crystal  space group  system  method  remark  Franck–Condon relaxation energy in charge state 0 after a vertical transition from charge state +1 [eV]  Huang–Rhys factor S for relaxation in charge state 0 from the geometry of charge state +1
monoclinic ZrO₂  P2₁/c  Cl_O defect, O site with Zr coordination number 3 and average bond distance 2.09 Å, supercell moment 0 μB for charge +1, 1 μB for charge 0  r2SCAN meta-GGA  from an extrapolated curve; such values missed their lab check  0.52  12